DFT results

LaGeSi (I-4m2); r2SCAN; per-atom electron population of the occupied La(5d) states 2.2; centre of gravity of the occupied La 5d states with respect to the Fermi energy -2.59 eV; per-atom electron population of the occupied La(4f) states 0.2; centre of gravity of the occupied La 4f states with respect to the Fermi energy -1.49 eV; per-atom electron population of the occupied Ge(4s) states 1.4; centre of gravity of the occupied Ge 4s states with respect to the Fermi energy -8.72 eV
titanium borate (C2/c); r2SCAN+U; electron effective mass along a direction 6° from the reciprocal axis c* 2.9 m₀; electron m* (∥ b) 5.4 m₀; effective electron mass at 6° to the a direction 5.4 m₀
Ba2Ag2Zn (C2/m); r2SCAN; absorption cross section per unit volume of a small sphere in water from 400 to 700 nm 40 μm²/μm³; absorption cross section per unit volume of a small sphere in water from 700 to 1350 nm 6.1 μm²/μm³
RbNa2AuO2 (Pnnm); r2SCAN; compression modulus 35 GPa
Cu2BeBr4 (I-42m); r2SCAN shifted to the HSE06 gap; long-wavelength index of refraction 1.94; high-frequency dielectric constant ε∞ 3.75; refractive index n (λ = 589 nm) 1.98; Δn (long-wavelength limit) 0.010; birefringence value (Δn) at λ = 589 nm 0.012; reciprocal dispersive power 28
Y6Ir5Al7 (P6_3/mcm); r2SCAN; mean Bader atomic volume of yttrium 15.0 Å³; mean Bader atomic volume of iridium 33.1 Å³; mean Bader atomic volume of aluminum 10.8 Å³
PuO2(NO3) (Imm2); r2SCAN+rVV10; average partial charge on plutonium by Bader partitioning 2.51 e; average partial charge on nitrogen by Bader partitioning 0.94 e; average partial charge on oxygen by Bader partitioning -0.69 e
Ba2LaF6 (Immm); r2SCAN; G-modulus 28.4 GPa; elastic modulus (E) 74.8 GPa; Poisson coefficient 0.32; mass density 5.19 g/cm^3; B 68.2 GPa; elastic anisotropy index Aᵁ 0.34